{"compound": "LiTaS2", "space_group": "P2_1/m", "method": "r²SCAN", "theoretical band-gap energy [eV]": 0.00}
{"compound": "Cs3SnF5", "space_group": "Cm", "method": "r²SCAN", "density [g/cc]": 4.65, "formation energy ΔEcp relative to the most competing phases [meV/atom]": 10, "cohesive energy Ec [eV/atom]": 3.85}
{"compound": "LiMnF4", "space_group": "P1", "method": "r²SCAN+U", "remark": "the magnetic order is undecided", "largest site-resolved magnetic moment [Bohr magnetons]": 3.27, "magnetic polarization J [T]": 0.41, "ferromagnetic stabilization energy relative to the lowest competing magnetic order [meV per magnetic atom]": 0.0}
{"compound": "CrSeCl", "space_group": "Pnma", "method": "GGA-PBE", "total magnetic moment per atom [μB per atom]": 0.00}